DFT results

Within HSE06, the vacancy–Cl complex (Vac_O–Cl_O) in monoclinic ZrO₂ (in the lowest-energy configuration along its migration path) (remark: a rival form or path lies close; not checked against measurements) is found to have a relaxation volume in charge state +3 with the Fermi level at the valence band maximum of 9.5 Å3 and a charge-state +3 relaxation volume, Fermi level pinned to the conduction band edge of 7.7 Å3.
Within HSE06, a substitutional Cu atom (Cu_Ge) in Ge-I (ground-state configuration in each charge state) (remark: the spin is unsure) is found to have a V_rel (q = 0) of -2.5 Å3, a rate of change of formation energy with (001) in-plane biaxial tensile strain at charge 0 of 15 meV/% and a strain derivative of the defect formation energy under uniaxial tension along [110], charge state 0 of 7 meV/%.
Ta on Al's site next to a vacancy of Al in Al (Fm-3m) (in the lowest form on its migration path) was studied in r2SCAN (remark: the same calculation in PBEsol missed its lab check), where its Ω_rel equals -2.8 Å3.
Within r2SCAN, B on C's site next to interstitial H in C (Fd-3m) (in its lowest form at each charge) is found to have a V_rel (q = 0) of 4.4 Å3, a lowest (most negative or least positive) strain derivative of the formation energy among defect orientations, (001) biaxial tension, q = 0 of -233 meV/%, a largest (most positive or least negative) strain derivative of the formation energy among defect orientations, (001) biaxial tension, q = 0 of -201 meV/%, a dE_f/dε for uniaxial stress ∥ [110] (ε > 0 in tension, q = 0, min. over orientations) of -144 meV/% and a maximum ∂E_form/∂ε over orientations, uniaxial tension along [110] with lateral relaxation, charge state 0 of -86 meV/%.
A vacancy of O next to a vacancy of O in HfO2 (Pca21) (in its lowest form at each charge) was studied in DD-r2SCAN (remark: the pair may not be bound; a doubtful electronic state; not checked against measurements), where its relaxation volume in charge state +2 with the Fermi level at the valence band maximum equals -0.7 Å3, its charge-state +2 relaxation volume, Fermi level pinned to the conduction band edge equals 2.9 Å3, its sensitivity of the defect formation energy to biaxial tensile strain in the (001) plane, charge state +2, electron chemical potential at the VBM equals -11 meV/% and its linear coefficient of E_f(ε) for uniaxial stress in the [100] direction, ε > 0 in tension, charge state +2, εF at the VBM equals -13 meV/%.
Within HSE06, an As substitutional on N (As_N) in wurtzite GaN (P6₃mc, hexagonal) (ground-state configuration in each charge state) (remark: not checked against measurements) is found to have a V_rel (q = 0) of 17.3 Å3, a rate of change of formation energy with (001) in-plane biaxial tensile strain at charge 0 of -317 meV/% and a strain derivative of the defect formation energy under uniaxial tension along [100], charge state 0 of -108 meV/%.
An interstitial H atom (Hᵢ) in cubic Pt (Fm3̄m, cubic) (additional low-lying site, H in 3-fold Pt coordination, offset by 1.71 Å from the nearest unrelaxed Pt position) was studied in r2SCAN (remark: run without spin, though r2SCAN would give the crystal moments; rough, from a coarse k-mesh), where its Ω_rel equals 3.9 Å3.
Off-center N on Re's site in Re2Al (I4/mmm) was studied in r2SCAN, where its relaxation volume V_rel calculated with a supercell of 216 lattice sites equals 0.1 Å3, its shortest defect–Al distance equals 1.92 Å, its displacement of the N defect atom from its site center equals 1.40 Å and its net atomic charge of the N defect atom from Bader analysis equals -1.65 e.
Interstitial F in MgO (Fm-3m) (in the lowest form on its migration path) was studied in PBEsol (remark: not checked against measurements), where its relaxation volume in charge state +1 with the Fermi level at the valence band maximum equals 15.5 Å3 and its charge-state +1 relaxation volume, Fermi level pinned to the conduction band edge equals 25.3 Å3.
Within r2SCAN, interstitial Y (Yᵢ) in hexagonal Al3 Y1 (P6₃/mmc, hexagonal) (Al-site Y-Al split dumbbell, nearest low-index direction ⟨1-10⟩) is found to have a relaxation volume V_rel calculated with a supercell of 96 lattice sites of 40.9 Å3 and a net atomic charge of interstitial Y from Bader analysis of 0.80 e.
P_As at the (111) intrinsic stacking fault in cubic As1 Ga1 (F4̄3m, cubic) (charge state 0) was studied in r2SCAN (VASP), where its relaxation volume far from the fault equals -4.9 Å3.
Interstitial N in HfZrO4 (Pc) (an ordered alloy, in its lowest form at each charge) was studied in DD-r2SCAN (remark: not checked against measurements), where its V_rel (q = 0) equals 7.1 Å3.
An Os substitutional on Si (Os_Si) in low quartz (SiO₂) (ground-state configuration in each charge state) was studied in r2SCAN (remark: the spin is unsure; not checked against measurements), where its V_rel (q = 0) equals 9.5 Å3, its rate of change of formation energy with (001) in-plane biaxial tensile strain at charge 0 equals -6 meV/%, its dE_f/dε for uniaxial stress ∥ [100] (ε > 0 in tension, q = 0, min. over orientations) equals -19 meV/% and its maximum ∂E_form/∂ε over orientations, uniaxial tension along [100] with lateral relaxation, charge state 0 equals 25 meV/%.
A Cu substitutional on Al (Cu_Al) in B2 NiAl was studied in PBEsol (remark: not checked against measurements), where its Ω_rel equals -2.0 Å3, its strain derivative of the formation energy under tensile biaxial strain in the (001) plane equals 15 meV/% and its strain coefficient of the formation energy for uniaxial stress along [100], tension positive equals 5 meV/%.
Within r2SCAN, F on O's site next to N on O's site in cubic Y2O3 (Ia-3) (in its lowest form at each charge) (remark: not checked against measurements) is found to have a V_rel (q = 0) of 3.8 Å3, a lowest (most negative or least positive) strain derivative of the formation energy among defect orientations, (001) biaxial tension, q = 0 of -38 meV/%, a largest (most positive or least negative) strain derivative of the formation energy among defect orientations, (001) biaxial tension, q = 0 of -32 meV/%, a dE_f/dε for uniaxial stress ∥ [110] (ε > 0 in tension, q = 0, min. over orientations) of -31 meV/% and a maximum ∂E_form/∂ε over orientations, uniaxial tension along [110] with lateral relaxation, charge state 0 of 1 meV/%.
An interstitial In atom (Inᵢ) in α-Al₂O₃ (in the lowest-energy configuration along its migration path) was studied in r2SCAN (remark: not checked against measurements), where its relaxation volume in charge state +3 with the Fermi level at the valence band maximum equals 23.5 Å3 and its charge-state +3 relaxation volume, Fermi level pinned to the conduction band edge equals 47.3 Å3.
Within HSE06, interstitial Si (Siᵢ) in 3C-SiC (F4̄3m, cubic) (ground-state configuration in each charge state) (remark: not checked against measurements) is found to have a relaxation volume in charge state +4 with the Fermi level at the valence band maximum of 9.4 Å3, a charge-state +4 relaxation volume, Fermi level pinned to the conduction band edge of 7.8 Å3, a sensitivity of the defect formation energy to biaxial tensile strain in the (001) plane, charge state +4, electron chemical potential at the VBM of -181 meV/% and a linear coefficient of E_f(ε) for uniaxial stress in the [110] direction, ε > 0 in tension, charge state +4, εF at the VBM of -96 meV/%.
An interstitial H atom (Hᵢ) in wurtzite ZnO (in the lowest-energy configuration along its migration path) was studied in HSE06 (remark: a rival form or path lies close; not checked against measurements), where its relaxation volume in charge state +1 with the Fermi level at the valence band maximum equals 9.3 Å3 and its charge-state +1 relaxation volume, Fermi level pinned to the conduction band edge equals 11.9 Å3.
An Al vacancy defect (Vac_Al) in cubic Al1 Nb3 (Pm3̄n, cubic) was studied in r2SCAN (remark: the lattice has imaginary phonons in one or more functionals; may depend on the cell's size), where its relaxation volume V_rel calculated with a supercell of 216 lattice sites equals -4.0 Å3 and its separation between the vacancy center and the closest niobium atom equals 2.77 Å.
Within r2SCAN, an interstitial H atom (Hᵢ) in Si-I (in the lowest-energy configuration along its migration path) (remark: this method missed its lab check) is found to have a relaxation volume in charge state +1 with the Fermi level at the valence band maximum of 9.3 Å3 and a charge-state +1 relaxation volume, Fermi level pinned to the conduction band edge of 6.5 Å3.
Si on Ta's site in theta-TaN (P-6m2) was studied in RPBE (remark: a doubtful electronic state; not checked against measurements), where its Ω_rel equals -1.3 Å3, its strain derivative of the formation energy under tensile biaxial strain in the (001) plane equals 128 meV/% and its strain coefficient of the formation energy for uniaxial stress along [100], tension positive equals 45 meV/%.
The O–C complex (Oᵢ–C_N) in β-Si₃N₄ (ground-state configuration in each charge state) was studied in HSE06 (remark: not checked against measurements), where its V_rel (q = 0) equals 5.0 Å3.
A Re substitutional on Al (Re_Al) in L12 Al₃Sc was studied in r2SCAN (remark: not checked against measurements), where its Ω_rel equals -1.1 Å3, its min. slope of formation energy vs. (001) in-plane biaxial tensile strain across orientational variants of the defect equals -4 meV/%, its upper bound over defect orientations of the formation energy change per unit tensile biaxial strain in the (001) plane equals 38 meV/%, its rate of change of the formation energy with uniaxial-stress tensile strain along [100], lowest value over orientations equals -19 meV/% and its dE_f/dε for uniaxial stress ∥ [100] (ε > 0 in tension, max. over orientations) equals 16 meV/%.
Within r2SCAN, an Ag substitutional on Co (Ag_Co) in cubic Co1 Si2 (Fm3̄m, cubic) is found to have a relaxation volume V_rel calculated with a supercell of 192 lattice sites of 12.1 Å3, a shortest defect–Si distance of 2.50 Å and a net atomic charge of the Ag defect atom from Bader analysis of -0.96 e.
The H–C complex (Hᵢ–C_As) in B3 AlAs (ground-state configuration in each charge state) was studied in r2SCAN (remark: not checked against measurements), where its relaxation volume in charge state -2 with the Fermi level at the valence band maximum equals -24.6 Å3, its charge-state -2 relaxation volume, Fermi level pinned to the conduction band edge equals -18.3 Å3, its (dE_f/dε_∥)_min over orientations, (001) biaxial strain, tension positive, q = -2, EF = E_VBM equals 111 meV/%, its maximum dE_f/dε over defect orientations for biaxial tensile strain in the (001) plane, q = -2, EF at the VBM equals 128 meV/%, its lowest slope of formation energy vs. tensile strain among defect orientations, uniaxial stress along [110], charge -2, Fermi level at the valence band maximum equals 49 meV/% and its upper limit over orientations of the formation energy vs. tensile strain slope, uniaxial stress along [110], charge -2, Fermi energy at the valence band edge equals 63 meV/%.
A Rh substitutional on In (Rh_In) in bixbyite In₂O₃ (ground-state configuration in each charge state) was studied in r2SCAN (remark: not checked against measurements), where its relaxation volume in charge state +1 with the Fermi level at the valence band maximum equals -6.1 Å3 and its charge-state +1 relaxation volume, Fermi level pinned to the conduction band edge equals -0.7 Å3.
A Mg substitutional on Al (Mg_Al) in tetragonal Al3 Nb1 (I4/mmm, tetragonal) (Al 4d site, D0_22 structure) was studied in r2SCAN, where its relaxation volume V_rel calculated with a supercell of 256 lattice sites equals 4.8 Å3, its shortest defect–Al distance equals 2.73 Å and its net atomic charge of the Mg defect atom from Bader analysis equals 1.54 e.
A Re substitutional on Al (Re_Al) in wurtzite AlN (ground-state configuration in each charge state) was studied in HSE06 (remark: not checked against measurements), where its relaxation volume in charge state +1 with the Fermi level at the valence band maximum equals 4.0 Å3, its charge-state +1 relaxation volume, Fermi level pinned to the conduction band edge equals 11.0 Å3, its sensitivity of the defect formation energy to biaxial tensile strain in the (001) plane, charge state +1, electron chemical potential at the VBM equals -69 meV/%, its lowest slope of formation energy vs. tensile strain among defect orientations, uniaxial stress along [100], charge +1, Fermi level at the valence band maximum equals -34 meV/% and its upper limit over orientations of the formation energy vs. tensile strain slope, uniaxial stress along [100], charge +1, Fermi energy at the valence band edge equals -14 meV/%.
Within r2SCAN, interstitial Cl in NbSi2 (P6222) (remark: a host atom left its site as it relaxed; another form has nearly the same energy) is found to have a relaxation volume V_rel calculated with a supercell of 243 lattice sites of 24.2 Å3, a shortest defect–Si distance of 2.26 Å and a net atomic charge of the Cl defect atom from Bader analysis of -0.94 e.
A substitutional Au atom (Au_Nb) in body-centered cubic Nb was studied in RPBE (remark: the same calculation in PBEsol missed its lab check), where its Ω_rel equals -1.5 Å3, its strain derivative of the formation energy under tensile biaxial strain in the (110) plane equals 8 meV/% and its strain coefficient of the formation energy for uniaxial stress along [100], tension positive equals 5 meV/%.
Within PBEsol, a substitutional Co atom (Co_Fe) in ferrite (Fe) (remark: the same calculation in RPBE missed its lab check) is found to have an Ω_rel of 0.8 Å3, a strain derivative of the formation energy under tensile biaxial strain in the (110) plane of -14 meV/% and a strain coefficient of the formation energy for uniaxial stress along [100], tension positive of -4 meV/%.
Re on Cu's site in CuAl2 (I4/mcm) was studied in r2SCAN, where its relaxation volume V_rel calculated with a supercell of 192 lattice sites equals 7.4 Å3, its shortest defect–Cu distance equals 2.50 Å and its net atomic charge of the Re defect atom from Bader analysis equals -4.51 e.